Calculated properties

## C14H10CdN6Zn (Cccm)
r2SCAN+rVV10 results
mean Bader basin volume (Cd): 14.7 Å³
mean Bader basin volume (Zn): 12.2 Å³
mean Bader basin volume (C): 12.2 Å³
mean Bader basin volume (N): 19.6 Å³
mean Bader basin volume (H): 7.1 Å³

## Sr₃In₃Al₂ (C2/m)
r2SCAN results
mean Bader basin volume (Sr): 22.2 Å³
mean Bader basin volume (In): 41.6 Å³
mean Bader basin volume (Al): 26.4 Å³

## Sc8Cu2Ag (C2/m)
r2SCAN results
mean Bader basin volume (Sc): 17.8 Å³
mean Bader basin volume (Cu): 25.2 Å³
mean Bader basin volume (Ag): 33.2 Å³

## YbCuBi (P6₃/mmc)
r2SCAN results
mean Bader basin volume (Yb): 17.9 Å³
mean Bader basin volume (Cu): 18.7 Å³
mean Bader basin volume (Bi): 34.7 Å³

## Cs₂LiCaCl₅ (Cmc2₁)
r2SCAN+rVV10 results
mean Bader basin volume (Cs): 37.3 Å³
mean Bader basin volume (Li): 3.8 Å³
mean Bader basin volume (Ca): 13.3 Å³
mean Bader basin volume (Cl): 36.6 Å³

## La₂Ir₃GaAl₄ (P4̄m2)
r2SCAN results
mean Bader basin volume (La): 21.0 Å³
mean Bader basin volume (Ir): 32.7 Å³
mean Bader basin volume (Ga): 20.9 Å³
mean Bader basin volume (Al): 7.7 Å³

## K₂CdBe₂S₄ (C2/m)
r2SCAN results
mean Bader basin volume (K): 20.9 Å³
mean Bader basin volume (Cd): 16.8 Å³
mean Bader basin volume (Be): 2.1 Å³
mean Bader basin volume (S): 31.3 Å³

## Tl₃LaY₂S₆ (C2/m)
r2SCAN+rVV10 results
mean Bader basin volume (Tl): 30.1 Å³
mean Bader basin volume (La): 20.9 Å³
mean Bader basin volume (Y): 14.6 Å³
mean Bader basin volume (S): 30.1 Å³